Simulation summary

Y₃Sc₃IrSi₂ [No. 189]
functional: DFT-r2SCAN
average Bader volume per Y atom: 17.4 Å³
average Bader volume per Sc atom: 13.0 Å³
average Bader volume per Ir atom: 41.9 Å³
average Bader volume per Si atom: 35.2 Å³